{"formula": "amorphous In-Ga-Zn oxide (In:Ga:Zn = 1:4:1)", "case": "In atom (neighbours O at 2.01, 2.03, 2.12, 2.17 and 2.57 Å; nearest metal Ga at 3.05 Å; 2.51 Å from the defect) at an O vacancy (charge +2; the missing O was bonded to 2 In and 1 Ga; nearest metals Ga at 2.2 Å, In at 2.5 Å, In at 2.6 Å, Ga at 3.1 Å and In at 3.4 Å)", "xc": "r2SCAN", "remark": "such values missed their lab check, which had only other elements; a learned potential made the glass", "quadrupole coupling C_Q of ¹¹⁵In [MHz]": 320, "field-gradient asymmetry η": 0.47}
{"formula": "a-In–Ga–Zn–O with cation ratio In:Ga:Zn = 2:2:1", "case": "In atom (bonded to 6 O; 3.83 Å from the defect) at interstitial H (charge +1; as a hydroxyl; nearest metals Ga at 2.4 Å, In at 2.5 Å, Ga at 2.5 Å, Zn at 2.6 Å and Ga at 2.9 Å)", "xc": "HSE06 on r2SCAN geometries", "remark": "such values missed their lab check, which had only other elements; a learned potential made the glass", "quadrupole coupling C_Q of ¹¹⁵In [MHz]": 245}